Simulation summary

GaAlSc<sub>2</sub>O<sub>6</sub> in #8, biaxially strained by +1.2% in the (010) plane by rSCAN -> calculated E<sub>g</sub>^dir 3.240 eV
AlGaP<sub>2</sub> in #156, P = 6 GPa by PET-OMAD-S (machine-learned potential) (remark: without LO-TO splitting) -> top zone-centre optical mode 472 cm^-1
Sn<sub>2</sub>NiPtHf<sub>2</sub> in #160 by MACE-MPA-0 (machine-learned potential) -> single-crystal elastic constant C44 62.07 GPa
Sr3ZrTi2O9 in P-3m1, -3% uniaxial strain along [0001] by LDA -> orientationally averaged effective hole mass (harmonic average) 1.159 m₀, strain energy per atom 8.927 meV/atom, uniaxial normal stress (compression negative) -7.675 GPa
δ′-niobium nitride by revPBE -> electronic DOS in a window of about ±0.2 eV centered on the Fermi energy 0.197 states/eV per atom, ⟨v<sub>F</sub>⟩ 4.759 10⁵ m/s
C15 Laves phase V<sub>2</sub>Ta by PBEsol -> DOS at the Fermi level 1.925 states/eV per atom
Bi<sub>3</sub>AlSc<sub>2</sub> in #187 by PET-OMat-S (machine-learned potential) (remark: doubtful: it relaxed to a cell whose proportions differ from the given one's by over 8%) -> V/N 28.3 Å^3/atom
WMg in #65, biaxially strained by -1% in the (010) plane by WC -> calculated electronic band gap 0.00 eV
MgAlCH in P4/mmm by RPBE (remark: without LO-TO splitting) -> top zone-centre optical mode 880 cm^-1
inverse Heusler CoMn<sub>2</sub>Ge in #216, ε = +1% along [001], all other strain components zero by SCAN (remark: doubtful) -> electronic DOS in a window of about ±0.2 eV centered on the Fermi energy 0.443 states/eV per atom, ⟨v<sub>F</sub>⟩ 2.809 10⁵ m/s, spin polarization around the Fermi energy 95.82 %, highest spin magnetic moment among all atomic sites 3.240 μB
PZT 50/50 (Pb<sub>2</sub>ZrTiO<sub>6</sub>) in #123, P = 5 GPa by PBE -> V/N 13.1 Å^3/atom
YGaN2 in P3m1 by vdW-DF2 -> lowest Γ-point phonon frequency excluding acoustic modes (imaginary reported as negative) 116.6 cm^-1
Si<sub>4</sub>C<sub>3</sub>Ge in #8, +3.6% [100]/[010] shear strain by r2SCAN -> electronic DOS in a window of about ±0.2 eV centered on the Fermi energy 0.124 states/eV per atom
Cd2TeS in P4/mmm by MACE-MPA-0 (machine-learned potential) (remark: without LO-TO splitting) -> top zone-centre optical mode 151 cm^-1
indium monosulfide (InS), freestanding sheet, in the InSe lattice by PET-OMAD-S (machine-learned potential) -> lowest Γ-point phonon frequency excluding acoustic modes (imaginary reported as negative) 42.33 cm^-1
W<sub>2</sub>Nb in #69 by PBE -> longest Nb bond length in the first coordination shell 2.820 Å